{"formula": "CaF2-type PtGa₂", "case": "(1 1 0) facet", "xc": "RPBE", "remark": "on (110), C next to Pt, H to Ga and Pt", "RPBE dissociative adsorption energy of CH₄ (adjacent fragments) [eV]": 1.39}